Computed values

r2SCAN+rVV10 on r2SCAN geometries run on cubic indium phosphide (InP) (F4̄3m), (110) cleavage with H occupying interstitial sites on the fracture plane, areal density of H 2.03 per nm² (1 every 2 planar primitive cells), neutral cell, cut across a 2.09 Å interlayer gap, mixed In/P termination on each face (remark: not checked against measurements) finished: relaxed ΔW_sep per H atom (bulk-to-surface E_seg, negative if embrittling) = -1.41 eV, relative change in relaxed work of separation with respect to the pure crystal = -27.2 %, Griffith work of fracture after relaxation (both fracture surfaces together) = 1.223 J m⁻²